{"compound": "Sn16Cu19", "space_group": "P1", "method": "r2SCAN+rVV10", "calculated E_gap [eV]": 0.0}